DFT results

- 2D SnSe (monolayer, SnS prototype), at -1% biaxial strain, relaxed from a polar start: DFT-LDA (remark: not checked against measurements; it has no polar well) lattice constant along the armchair axis 4.155 Å, lattice constant along the zigzag axis 4.156 Å, thickness between its outer atomic planes 2.73 Å, polar displacement of the metals along the armchair axis -0.002 Å, 2D stress along the armchair axis (positive if tensile) -0.96 N/m, 2D stress along the zigzag axis (positive if tensile) -0.95 N/m
- 2D SnTe (monolayer, SnS prototype), at -2% strain along the armchair axis with the other axis held, relaxed from a polar start: r2SCAN+rVV10 (remark: not checked against measurements) lattice constant along the armchair axis 4.513 Å, lattice constant along the zigzag axis 4.501 Å, thickness between its outer atomic planes 3.09 Å, polar displacement of the metals along the armchair axis 0.139 Å, in-plane 2D polarization 155 pC/m, effective charge of a metal atom over its polar displacement 7.0 e
- 2D GeSe (monolayer, SnS prototype), at +2% strain along the zigzag axis with the other axis held, relaxed from a polar start: DFT-LDA (remark: not checked against measurements) lattice constant along the armchair axis 4.026 Å, lattice constant along the zigzag axis 3.991 Å, thickness between its outer atomic planes 2.61 Å, polar displacement of the metals along the armchair axis 0.247 Å, in-plane 2D polarization 276 pC/m, effective charge of a metal atom over its polar displacement 5.6 e
- monolayer SnS in the SnS-type structure, at -4% biaxial strain, relaxed from a polar start: DFT (PBEsol) (remark: not checked against measurements; it has no polar well) lattice constant along the armchair axis 3.924 Å, lattice constant along the zigzag axis 3.883 Å, thickness between its outer atomic planes 3.16 Å, polar displacement of the metals along the armchair axis 0.000 Å, 2D stress along the armchair axis (positive if tensile) -1.53 N/m, 2D stress along the zigzag axis (positive if tensile) -1.82 N/m